- HfZr₂C₂ (P3m1): MACE-MPA-0 (machine-learned potential) E_f -0.7 eV atom⁻¹
- Co₃Pt₂Ni₃ (R3m): EAM (force field) (remark: without LO-TO splitting) top zone-centre optical mode 297 cm-1